HF-modified H-Si(110) (originally one H on each top Si, 3.2 HF/nm² added), recoil ejection of SiH2F from the surface, recoil: 5.3 eV to whole SiH2F, direction: outward normal, surface attachment: 1 Si-Si bond, depth of group's Si below highest atom: 0.95 Å, cell: 1.25 nm², temperature: 0 K, one trajectory by r2SCAN molecular dynamics => Δz(SiH2F, t = 148.3 fs) 3.52 Å